Computed values

Calculations on CuScGeS<sub>4</sub> in I-4, tetragonal with r²SCAN yield a bulk modulus of 41 GPa.

With PET-OMat-S (machine-learned potential), we obtain for TiCoNiAl in Pmmm, orthorhombic a bulk modulus of 155 GPa.

With rVV10, we obtain for ordered Si<sub>0.25</sub>Ge<sub>0.75</sub>SSe in P1, triclinic a bulk modulus of 18 GPa.

Calculations on ordered AgIn<sub>0.75</sub>Ga<sub>0.25</sub>O<sub>2</sub> in P-3m1, trigonal with PET-MAD-S 1.6 (machine-learned potential) yield a bulk modulus of 125 GPa.

With HSE06, we obtain for CaYZn in I4mm, tetragonal a bulk modulus of 36 GPa.

With PET-OMAD-S (machine-learned potential), we obtain for pyrite-type MgTe2 in Pa-3 a bulk modulus of 41 GPa.

With SOGGA11, we obtain for SrCd<sub>5</sub> in P6/mmm, hexagonal (remark: doubtful: it relaxed to a cell whose proportions differ from the given one's by over 8%) a bulk modulus of 27 GPa.

With PBEsol, we obtain for Pt4ZnCuAl2 in Cmmm a bulk modulus of 215 GPa.

With PBEsol, we obtain for LiBaBi in P-6m2, hexagonal a bulk modulus of 29 GPa.

Calculations on Sr<sub>2</sub>MgIn<sub>3</sub> in Cm, monoclinic with PBEsol yield a bulk modulus of 37 GPa.

With HSE06, we obtain for BaPt<sub>2</sub>P<sub>4</sub> in Immm, orthorhombic a bulk modulus of 116 GPa.

Calculations on Pd<sub>2</sub>NiGe<sub>4</sub> in R-3m, rhombohedral with MACE-MPA-0 (machine-learned potential) yield a bulk modulus of 105 GPa.